First-principles data

According to r2SCAN+rVV10, a surface F atom (bonded to Si, and to Hf of the adsorbate; level with the adsorbate-free surface's top heavy atom; one of 2 alike) beside reacted HfCl4 (split into Cl3FHf (with F from the slab, on F) and Cl (on Si)) on (2×1)-reconstructed Si(100) surface with each dimer atom capped by one F (areal coverage of 0.85 per square nanometer) (remark: other products may be lower) has a fluorine–silicon bond length of 1.63 Å and an interatomic distance of the F-Hf bond (substrate to adsorbate) of 2.60 Å.